rev-vdW-DF2 gives the transition state for diffusion of B into the Al-terminated NiAl(100) surface (1.5 B atoms/nm², between its most stable site up to 2.15 Å deep and that 2.15 to 4.3 Å deep) (remark: run without spin, though it may be magnetic) a height of B above the clean surface's top atoms of -2.98 Å, a distance from B to the nearest Ni of 1.92 Å, a distance from B to the nearest Al of 1.98 Å and a Bader charge of B of -1.25 e.